Calculated properties

At the PET-MAD-S 1.6+D3(BJ) (machine-learned potential) level, RaGa2Br6 [R3] (remark: without LO-TO splitting) shows an ω_max(Γ) of 308 cm^-1.